ScIn2YN4 in #156 / HSE / calculated smallest direct gap 1.837 eV
half-Heusler MgCuSb, (001)-plane biaxial strain: +0.75% / WC / density of states within about 0.2 eV of the Fermi level 0.144 states/eV per atom